formula	symmetry	method	result
orthorhombic Ba2AuTeSe5	Cmc21, orthorhombic	r2SCAN+rVV10	average volume of barium atoms by Bader partitioning 26.3 Å^3; average volume of gold atoms by Bader partitioning 26.4 Å^3; average volume of tellurium atoms by Bader partitioning 23.8 Å^3; average volume of selenium atoms by Bader partitioning 31.2 Å^3
rhombohedral NiPd3Se6	R3, rhombohedral	HSE06	calculated electronic band gap 0.00 eV
orthorhombic In2VF4	Pbam, orthorhombic	r2SCAN+U	indium 5s occupation number per atom 1.6; centroid of the occupied In 5s PDOS (E_F = 0) -3.81 eV; indium 5p occupation number per atom 0.7; centroid of the occupied In 5p PDOS (E_F = 0) -4.81 eV; vanadium 3d occupation number per atom 3.4; centroid of the occupied V 3d PDOS (E_F = 0) -1.17 eV
orthorhombic Pd2Pt3Al3	Immm, orthorhombic	r2SCAN	bulk resistivity times mean free path along the axis where the product is largest 16.8 ×10⁻¹⁶ Ω m²